Calculated properties

RbTmSnCl6 (P312) / r2SCAN+rVV10 shifted to the HSE06 gap / refractive index at 589 nm (across c): 1.85 / refractive index at 589 nm (along c): 1.78
Na2BiAsTe4 (#10) / r2SCAN+rVV10 / field gradient Vzz (Bi): 4.09 ×10²¹ V/m² / field gradient's asymmetry (Bi): 0.60 / quadrupole coupling size (Bi): 41.7 MHz / highest NQR line (Bi): 6.75 MHz / field gradient Vzz (As): -1.30 ×10²¹ V/m² / field gradient's asymmetry (As): 0.13
C14H14Cl2Sn (#15) / r2SCAN+rVV10 / mean Bader charge (Sn): 1.69 e / mean Bader charge (C): -0.08 e / mean Bader charge (H): 0.06 e / mean Bader charge (Cl): -0.64 e
CaBiMn2O6 (Pmn21) / r2SCAN+U / site moments (Mn): 3.15 μB
aluminum vanadium molybdenum oxide AlVMoO7 (#62) / r2SCAN meta-GGA / electrons per atom (filled shells, Al 3p): 0.6 / band centre from the valence band top (filled shells, Al 3p): -4.37 eV / electrons per atom (filled shells, V 3d): 2.9 / band centre from the valence band top (filled shells, V 3d): -3.17 eV / electrons per atom (filled shells, Mo 4d): 3.4 / band centre from the valence band top (filled shells, Mo 4d): -3.87 eV
aragonite-type SrCO3 / r2SCAN+SOC / valence spin splitting: 0.00 meV / valence spin splitting coefficient α: 0.00 eV Å / conduction spin splitting: 0.00 meV / conduction spin splitting coefficient α: 0.00 eV Å
ordered Hf0.5Zr1.5Cu (#123) / r2SCAN meta-GGA / states at the Fermi level per eV per atom of its element (Hf 5d): 0.60 / states at the Fermi level per eV per atom of its element (Zr 4d): 1.05 / states at the Fermi level per eV per atom of its element (Cu 3d): 0.14
Ba-Pd-Ga compound Ba2PdGa5 (#63) / r2SCAN meta-GGA / resistivity times mean free path along worst axis: 83.8 ×10⁻¹⁶ Ω m²